Computed values

antipolar orthorhombic Pbca Hf$_{0.5}$Zr$_{0.5}$O$_{2}$ with a lanthanum cation fraction of 6.25% and a compensating oxygen-vacancy concentration of 1.56% of O sites, coherent with the (111) plane of the polar phase at 0% biaxial strain, in its own most stable orientation, one SQS supercell (Hf$_{15}$Zr$_{15}$La$_{2}$O$_{63}$); r²SCAN+rVV10; volume per cation site: 33.92 Å³; mean of the two in-plane normal stresses (positive in tension): 0.0 GPa
(Ca, Zr)-codoped w-AlN with Ca on 25% and Zr on 25% of cation sites, zero external stress, single Al$_{24}$Ca$_{12}$Zr$_{12}$N$_{48}$ SQS cell, concerted ferroelectric switching via layered hexagonal geometry; r²SCAN+rVV10; volume per cation at the transition state: 25.14 Å³; c/a ratio at the transition state: 1.264; calculated energy gap (at the transition state): 1.14 eV
layered hexagonal (held flat) AlN, clamped to the wurtzite phase's (0001) plane at +3% biaxial strain; r²SCAN+rVV10; volume per cation site: 18.80 Å³; c-to-a ratio: 1.329; mean of the two in-plane normal stresses (positive in tension): -15.0 GPa
Y-doped m-ZrO$_{2}$ (P21/c), 12.5 cat% Y, with 3.12% compensating O vacancies, coherent with the (001) plane of the polar phase at +2% biaxial strain, in its own most stable orientation, one SQS supercell (Zr$_{28}$Y$_{4}$O$_{62}$); r²SCAN+rVV10; volume per cation site: 35.87 Å³; mean of the two in-plane normal stresses (positive in tension): 0.7 GPa
wurtzite GaN with Sc on 16.7% of the cation sites, (0001) film at -2% biaxial strain, one quasi-random Ga40Sc8N48 cell, uniform polarization reversal through the layered hexagonal structure; r²SCAN+rVV10; volume per cation at the transition state: 23.10 Å³; c/a ratio at the transition state: 1.674; calculated energy gap (at the transition state): 2.62 eV
polar orthorhombic (Pca21) ZrO2 with La on 6.25% of the cation sites and compensating vacancies on 1.56% of the O sites, with the dopants filling adjacent cation planes in turn, normal to the polar phase's c axis, stress-free, Zr30La2O63 cell, uniform polarization reversal through the tetragonal structure; r²SCAN+rVV10; volume per cation at the transition state: 34.78 Å³; calculated energy gap (at the transition state): 3.95 eV
(Mg, Si)-codoped w-AlN with Mg on 8.33% and Si on 8.33% of cation sites, (0001)-oriented film at +2% biaxial strain, single Al$_{40}$Mg$_{4}$Si$_{4}$N$_{48}$ special quasirandom structure; r²SCAN+rVV10; volume per cation site: 21.43 Å³; c-to-a ratio: 1.551; mean wurtzite internal parameter u: 0.3874; mean of the two in-plane normal stresses (positive in tension): 8.5 GPa
polar orthorhombic (Pca21) ZrO2 with Mn on 6.25% of the cation sites and compensating vacancies on 3.12% of the O sites, stress-free, one quasi-random Zr30Mn2O62 cell, uniform polarization reversal with oxygen crossing the cation planes, through Pbcm; r²SCAN+rVV10; volume per cation at the transition state: 33.29 Å³; calculated energy gap (at the transition state): 2.11 eV
tetragonal (P42/nmc) Hf0.5Zr0.5O2 with Ga on 6.25% of the cation sites and compensating vacancies on 1.56% of the O sites, clamped to the polar phase's (111) plane at 0% biaxial strain, in its own lowest orientation, one quasi-random Hf15Zr15Ga2O63 cell; r²SCAN+rVV10 (remark: the tetragonal cell is distorted, and is tetragonal only on average); volume per cation site: 33.25 Å³; mean of the two in-plane normal stresses (positive in tension): 0.7 GPa
wurtzite GaN containing 12.5 at.% scandium relative to total cations, zero external stress, single Ga$_{42}$Sc$_{6}$N$_{48}$ SQS cell, concerted ferroelectric switching via layered hexagonal geometry; r²SCAN+rVV10; volume per cation at the transition state: 22.61 Å³; c/a ratio at the transition state: 1.378; calculated energy gap (at the transition state): 1.96 eV
wurtzite GaN containing 4.17 at.% boron relative to total cations, biaxially strained (+3%) (0001) film, single Ga$_{46}$B$_{2}$N$_{48}$ SQS, coherent polarization reversal through the layered hexagonal phase; r²SCAN+rVV10; volume per cation at the transition state: 22.17 Å³; c/a ratio at the transition state: 1.498; calculated energy gap (at the transition state): 2.13 eV
wurtzite AlN containing 8.33 at.% boron relative to total cations, (0001) film biaxially strained by +2%, one Al$_{44}$B$_{4}$N$_{48}$ SQS, P reversal in 48 f.u., lowest path found, path unconstrained; r²SCAN+rVV10; volume per cation at the transition state: 20.77 Å³; c/a ratio at the transition state: 1.575; calculated energy gap (at the transition state): 4.20 eV